HSE06 + spin-orbit coupling run on 1T-HfSe₂ [P3̄m1], hole carriers finished: thermopower at 600 K for a doping level of 1e+18 cm⁻³ = 561 μV K⁻¹, thermopower at 600 K for a doping level of 1e+19 cm⁻³ = 366 μV K⁻¹, thermopower at 600 K for a doping level of 1e+20 cm⁻³ = 187 μV K⁻¹, thermopower at 600 K for a doping level of 1e+21 cm⁻³ = 57 μV K⁻¹